orthorhombic TcP3(100)/cubic InAs(100) junction by r²SCAN+rVV10 → smallest cross-interface atomic separation 2.26 Å, interface dipole Δ -0.128 eV
Cmcm ScSi(111) on Fd-3m C(110) by r²SCAN+rVV10 → smallest cross-interface atomic separation 1.87 Å
trigonal CaCd2P2(10-11)/cubic Si(111) junction, lattice match 3 by r²SCAN+rVV10 → smallest cross-interface atomic separation 2.34 Å
fcc Al(100)/orthorhombic BaMgF4(010) junction by r²SCAN+rVV10 → smallest cross-interface atomic separation 2.07 Å, interface dipole Δ 1.33 eV